DFT results

[ωB97M-V//ωB97X-D3(BJ)] gas-phase dissociative electron attachment e⁻ + Ru(CO)3(CNMe) → Ru(CO)3⁻ + CNMe, CNMe: methyl isocyanide (remark: not checked against measurements): thermochemical threshold at 0 K = 0.30 eV
[rev-vdW-DF2//r²SCAN+rVV10] clean InAs(110), reaction HfCl4 → HfCl3* + Cl* (dissociative adsorption), cell cross-section 1.57 nm² parallel to the surface (remark: r2SCAN+rVV10 missed its lab check on barriers): energy barrier measured from the adsorbed state = 0.52 eV, transition state energy with respect to the isolated reactants = -0.45 eV, barrier for the reverse reaction = 0.11 eV, overall activation energy, largest rise from any state to a later one = 0.52 eV
[LAK on r²SCAN geometries] amorphous Ga2O3, O atom (bonded to 3 Ga; 2.24 Å from the defect) at an O vacancy holding two H (charge 0; as two H on metals; the missing O was bonded to 3 Ga; nearest metals Ga at 1.7 Å, Ga at 1.9 Å, Ga at 2.1 Å, Ga at 2.9 Å and Ga at 3.2 Å) (remark: such values missed their lab check; a learned potential made the glass): ¹⁷O quadrupole coupling constant (C_Q) = 6.28 MHz
[GGA-PBEsol] Mo3Si [Pm-3n], Si on Mo's site paired with one Mo vacancy (remark: not checked against measurements): association energy (Mo vacancy and Si on Mo's site, > 0 is attractive) = 0.15 eV
[ωB97M-V without VV10//ωB97X-D3(BJ)] gaseous MoSF4, name: tetrafluorosulfidomolybdenum (remark: not checked against measurements): static electronic polarizability (αxx + αyy + αzz)/3 = 9.18 Å³
[HSE06 ΔSCF on r²SCAN geometries] zinc-blende gallium arsenide, tin-vacancy pair (Sn_{Ga}–Va_{Ga}), charge -2, atom: As with 2 Ga at 2.45 Å and 1 Sn at 2.59 Å, 2.1 Å from the defect (remark: such values missed their lab check; one k-point can split like atoms by about 0.3 eV): As 3d core-electron binding energy shift (ΔCEBE) relative to the pristine lattice = -0.71 eV
[DD-r²SCAN] ordered Hf0.5Zr0.5O2 [Pc, #7], magnesium-for-hafnium substitution, overall spin moment 1 μB when the defect charge is +1, 0 μB when it is 0, metastable arrangement when it is 0 (remark: the same atoms are lower as another defect; such barriers missed their lab check, and real ones can be far lower): classical electron trapping barrier from configuration-coordinate potential energy curves, defect charge +1 before capture = 2.24 eV
[HSE06 hybrid DFT] O vacancy in the vicinity of the a-InGaZnO4/a-SiO2 interface, 4.3 Å into a-InGaZnO4 from interface 2, 4 Zn neighbors (EF = E_VBM of a-InGaZnO4, μ set by O2 molecules) (remark: one site in one model; includes a wider rearrangement of the stack; not checked against measurements): defect formation energy E_f for q = 0 = 3.70 eV
[scalar-relativistic LDA] free pair of neutral calcium and strontium atoms, lowest state identified, atoms colliding head-on, vs. initial relative kinetic energy (remark: not checked against measurements): minimum interatomic separation R_min in a collision at 1 eV = 2.843 Å, minimum interatomic separation R_min in a collision at 3 eV = 2.187 Å, minimum interatomic separation R_min in a collision at 10 eV = 1.752 Å, minimum interatomic separation R_min in a collision at 30 eV = 1.422 Å, minimum interatomic separation R_min in a collision at 100 eV = 1.084 Å, minimum interatomic separation R_min in a collision at 300 eV = 0.814 Å
[r²SCAN+rVV10] N,N-dimethylsilylamine adsorbed on clean Mo(110), coverage 0.89 × 10¹⁴ cm⁻², molecular state (remark: this method missed its lab check; at best metastable, as a reacted form is lower in r2SCAN+rVV10): adsorbate binding energy Eb (more negative = stronger binding) = -3.34 eV
[GGA-PBEsol] single Ru adatom on the Ru_0.75In_0.25 surface alloy on Ru(0001) (alloyed in the top layer only) (remark: the same calculation in r2SCAN+rVV10 missed its lab check on metal adatoms; the added element's arrangement is assumed): ΔE_ads from the free atom (negative = exothermic) = -6.195 eV
[scalar-relativistic r²SCAN] free pair of neutral helium and scandium atoms, screened-to-unscreened ratio of the internuclear potential, for the lowest state found (remark: not checked against measurements): ratio of the interatomic potential to the unscreened nuclear Coulomb repulsion at 0.25 Å = 0.289, ratio of the interatomic potential to the unscreened nuclear Coulomb repulsion at 0.3 Å = 0.238, ratio of the interatomic potential to the unscreened nuclear Coulomb repulsion at 0.35 Å = 0.194, ratio of the interatomic potential to the unscreened nuclear Coulomb repulsion at 0.4 Å = 0.159, ratio of the interatomic potential to the unscreened nuclear Coulomb repulsion at 0.45 Å = 0.131, ratio of the interatomic potential to the unscreened nuclear Coulomb repulsion at 0.5 Å = 0.109
[r2SCAN meta-GGA] Al (aluminum) [Fm-3m, #225], brittle cleavage along a (111) sheet of Cu solutes occupying Al lattice sites, Γ_Cu = 3.63 nm⁻² (1 per 4 primitive 2D cells), cell charge q = 0, cut between atomic planes spaced by 2.30 Å, post-cleavage state with Cu on the geometry-optimized surface: q_Bader(Cu) = -0.90 e, minimum Cu-Al distance = 2.598 Å, height h_Cu above the highest host surface atom = -0.27 Å
[r²SCAN + T-matrix and Boltzmann transport] 4H-silicon carbide, interstitial nickel, 4H polytype, neutral charge state, defect concentration 1 × 10²⁰ cm⁻³, directionally averaged (remark: this method missed its lab check): drop in κ_lat at room temperature = 54 %, extra thermal resistivity at room temperature = 2.8 m K/kW
[rev-vdW-DF2] the reaction N2H4* + I* → NH2NH* + HI* on N/Ti-terminated TiN(100) (remark: not checked against measurements): surface reaction energy ΔE, each adsorbate in its own cell = 1.62 eV
[r²SCAN+rVV10] Gd-doped antipolar orthorhombic Pbca ZrO2 with 6.25% Gd on the cation sites and 1.56% charge-compensating O vacancies on the O sites, coherent with the (001) plane of the polar phase at +2% biaxial strain, in its own most stable orientation, one SQS supercell (Zr30Gd2O63) (remark: not checked against measurements): energy difference from the polar Pca2_1 film, E − E_film(Pca2_1) = -18.1 meV per formula unit
[r²SCAN + T-matrix and Boltzmann transport] C (carbon) [Fd-3m, #227], interstitial aluminum, defect charge +2, spin moment 1 μB, 1×10²⁰ defects per cm³, phonon-electron scattering not included (remark: this method missed its lab check on dopants that give free carriers; leaves out scattering by the defect's spin or reorientation): lattice thermal conductivity κL at room temperature with the defect modeled as a massless force-constant perturbation = 666 W/(m·K)
[r2SCAN meta-GGA] a-InGaZnO (In:Ga:Zn = 1:4:1), Ga atom (bonded to 5 O; 3.99 Å from the defect) at interstitial H (charge +1; as a hydroxyl; nearest metals Ga at 2.3 Å, Zn at 2.5 Å, Ga at 2.5 Å, Ga at 2.5 Å and Zn at 2.8 Å) (remark: such values missed their lab check; a learned potential made the glass): ⁷¹Ga C_Q = -16.9 MHz, EFG asymmetry parameter η = 0.74
[ωB97M-V/C-PCM//B3LYP-D4] Si–N bond cleavage in SiF3-NHSiH3 (a silicon nitride cluster model) by HF2⁻ with NH4⁺ in aqueous solution, 3 more waters included explicitly, 1 mol dm⁻³ etchant with its components already associated, proceeds associatively (remark: this method missed its lab check; rough, as its top isn't a saddle; ωB97M-V's Si-N barriers are far below those from measured etch rates): Δ‡G at 25 °C (greatest increase from the reactants or any preceding local minimum) = 34.4 kJ mol⁻¹, log10 of the pseudo-first-order Eyring rate constant per bond in s⁻¹ at 25 °C and 1 mol/L preassociated etchant = 6.8
[CCSD(T)//ωB97X-D3(BJ)] gas-phase HNSi fragmenting into NH and atomic silicon, parent molecule: iminosilylene (remark: not checked against measurements): BDE at 0 K = 6.49 eV
[r²SCAN+rVV10] clean (111) surface of platinum, tricarbonyl(trimethylenemethane)ruthenium adsorbed on a full inhibitor layer of (dimethylamino)trimethylsilane (bound by SiMe3(NMe2) → SiC5H14N* + ½ H2; 1.8 per nm²), cell footprint 1.67 nm² (remark: it binds more strongly between the inhibitors): nearest-neighbor distance from the molecule's C to inhibitor H = 2.65 Å, z(Ru, precursor) − z(top heavy atom, undisturbed layer) = 1.6 Å, net Bader charge of the adsorbed molecule = -0.01 e
[HSE06 ΔSCF on r²SCAN geometries] InGaZnO4 in the amorphous state, In atom (with a share of the trapped electrons; neighbours O at 2.19, 2.21, 2.27 and 2.40 Å; nearest metal Zn at 3.09 Å; 2.66 Å from the defect) at interstitial H (charge -1; as a hydroxyl; nearest metals Ga at 2.3 Å, Ga at 2.4 Å, Zn at 2.4 Å, In at 2.6 Å and Zn at 2.7 Å) (remark: not checked against measurements; a learned potential made the glass; it may ionize in a larger cell; metals trap two of the electrons, and in HSE06 such forms are almost never as stable as charge +1; includes a lasting rearrangement of the glass; without the cell's charged background, about 0.2 eV higher per unit of positive charge): In 3d binding energy relative to the average for indium in the defect-free film = -0.88 eV
[GGA-PBEsol] substitutional Mo on the Rh site at the Σ3 (112)[1-10] symmetric tilt grain boundary of CsCl-type RhAl, area per solute atom of 0.87 nm² (remark: not checked against measurements): Rice-Wang embrittlement energy per solute atom, signed negative for embrittlers and positive for cohesion enhancers, solute not redistributed after cleavage = 1.14 eV
[PBEsol ΔSCF on r²SCAN+rVV10 geometries] OH/H-terminated Si(100)-(2×1) (one of each per dimer, all OH on the same side of the dimer row), Al atom (bonded to 3 Cl, and to O of the surface) of intact adsorbed AlCl3, at a coverage of 0.85/nm² (remark: its lab check passed, but had no case like this; its calibration, in a metal, may not carry over): binding energy Eb of the aluminum 2p3/2 level with respect to the vacuum level of the surface without adsorbates (calibrated to one measured line) = 79.40 eV